* LiH₃N₃C₃Se₃Cl in R3m: rev-vdW-DF2 computed energy band gap 0.90 eV
* LN-type ZnTiO₃, ε_[0001] = +3.6%, uniaxial: r2SCAN meta-GGA computed energy band gap 3.22 eV [measured: unstrained ZnTiO3 (R-3): band gap 3.1 eV]